With PBEsol on r2SCAN+rVV10 geometries, we obtain for a shorted FeCAP made of (001)-oriented Pca21 Hf0.5Zr0.5O2 and W(110) electrodes (8 cation planes thick, ordered alloy, bcc W strained to fit the film, abrupt single-domain model, polarization counted from cubic fluorite, with 1 O added for each outermost cation at its top interface, at the top electrode) (remark: the same calculation in r2SCAN+rVV10 missed its lab check; includes any change in the interface's bonding) a change in the electron barrier on polarization switching (pointing away from the electrode minus toward it) of 0.61 eV.